DFT results

Within TASK on r2SCAN geometries, GaAlAs2 (P-4m2) at a substitutional Cd doping level of 1.4×10²¹/cm³ (12.5% of Ga positions) (ordered alloy phase, periodic dopants in the neutral charge state, undoped r2SCAN lattice vectors, spin-orbit effects omitted) (remark: not checked against measurements) is found to have a computed band gap of the undoped host of 1.993 eV.
Within HSE06 on r2SCAN geometries, crystalline Si3Ge (P-4m2) with 7.5×10²⁰ cm⁻³ of Cd impurities at 6.25% Ge-site occupancy (ordered alloy phase, periodic dopants in the neutral charge state, undoped r2SCAN lattice vectors, spin-orbit effects omitted) (remark: not checked against measurements) is found to have a computed band gap of the undoped host of 0.908 eV.
Within DFT (r2SCAN), Ti-doped 4H-SiC (P6₃mc, 1.3×10²¹ cm⁻³, 2.78% of Si sites substituted) (periodic neutral impurity centers of 3m symmetry, pseudo-cubic site with a first shell of 4 C, pristine r2SCAN lattice vectors, non-SOC calculation) (remark: not checked against measurements) is found to have a computed band gap of the undoped host of 2.605 eV.
Within HSE06 on r2SCAN geometries, Sn-substituted AlAs (F-43m, 3.12% Sn occupancy on the Al site, 6.8×10²⁰ cm⁻³) (periodic dopants in the neutral charge state, lattice vectors of the r2SCAN-relaxed undoped host, spin-orbit effects omitted) (remark: not checked against measurements) is found to have a computed band gap of the undoped host of 2.086 eV.
Zn2SnO4 (P4122) with Ta on 6.25% of the Zn sites (1.5×10²¹ cm⁻³) (periodic array of neutral dopants, site beside 6 O, at the undoped r2SCAN lattice, site symmetry 1, no spin-orbit coupling) was studied in DFT (r2SCAN) (remark: not checked against measurements), where its computed band gap of the undoped host equals 2.006 eV.
InGaZnO4 in the R3m structure with 11.1% Ta occupancy of the Ga positions (dopant density 1.4×10²¹ cm⁻³) (layered Ga/Zn ordering, periodically repeated neutral impurities of C_s symmetry, r2SCAN lattice of the pure host crystal, spin-orbit coupling not included) was studied in HSE06 on r2SCAN geometries (remark: not checked against measurements), where its computed band gap of the undoped host equals 2.995 eV.
Within LAK on r2SCAN geometries, Zn2SnO4 (P4122) with Sb/(Sb+Zn) = 3.12% (7.7×10²⁰ cm⁻³) (periodic supercell, dopant charge state q = 0, site next to 4 O, undoped r2SCAN cell parameters, site point group 2, SOC not included) (remark: not checked against measurements) is found to have a computed band gap of the undoped host of 2.267 eV.
As-substituted InP (F-43m, 1.56% As occupancy on the P site, 3.1×10²⁰ cm⁻³) (regular array of uncharged dopant atoms, r2SCAN+rVV10-optimized cell of the undoped host, spin-orbit effects omitted) was studied in TASK on r2SCAN geometries (remark: not checked against measurements), where its computed band gap of the undoped host equals 1.814 eV and its computed gap between the doped cell's filled and empty bands (at the sampled k-points) equals 1.804 eV.
Within LAK on r2SCAN geometries, chlorine-doped rutile GeO2 (P42/mnm), 2.08% O-site substitution, 1.5×10²¹ cm⁻³ (periodic dopants in the neutral charge state, lattice vectors of the r2SCAN-relaxed undoped host, spin-orbit effects omitted) (remark: not checked against measurements) is found to have a computed band gap of the undoped host of 2.870 eV.
Within LAK on r2SCAN geometries, hexagonal InN (P63mc) in which Ge substitutes for 2.78% of the In (dopant concentration 8.9×10²⁰ cm⁻³) (periodic dopants in the neutral charge state, lattice vectors of the r2SCAN-relaxed undoped host, spin-orbit effects omitted) (remark: not checked against measurements) is found to have a computed band gap of the undoped host of 0.349 eV.
Within LAK on r2SCAN+rVV10 geometries, substitutionally doped 2H-MoSe2 (P63/mmc, S on Se, site fraction 6.25%, N_S = 2.0×10²¹ cm⁻³) (bulk layered material, ordered neutral dopants, lattice constants fixed at pristine r2SCAN+rVV10 values, SOC neglected) (remark: not checked against measurements) is found to have a computed band gap of the undoped host of 1.062 eV and a computed gap between the doped cell's filled and empty bands (at the sampled k-points) of 1.054 eV.
cubic BN (F-43m) doped with Zn on 3.12% of the B sites (2.7×10²¹ cm⁻³) (periodic dopants in the neutral charge state, lattice vectors of the r2SCAN-relaxed undoped host, spin-orbit effects omitted) was studied in LAK on r2SCAN geometries (remark: not checked against measurements), where its computed band gap of the undoped host equals 5.528 eV.
Within DFT (r2SCAN), 7.6×10²⁰ cm⁻³ Be-doped SiC (polytype 3C, F-43m, Si-site dopant fraction 1.56%) (periodic impurity array (q = 0), undoped r2SCAN latt. params., site sym. 3m, w/o SOC) (remark: not checked against measurements) is found to have a computed band gap of the undoped host of 1.720 eV.
Within LAK on r2SCAN geometries, ZnSe (space group F-43m) doped with As to 1.4×10²¹ cm⁻³ (6.25% substitution of Se) (periodic dopants in the neutral charge state, lattice vectors of the r2SCAN-relaxed undoped host, spin-orbit effects omitted) (remark: not checked against measurements) is found to have a computed band gap of the undoped host of 2.324 eV.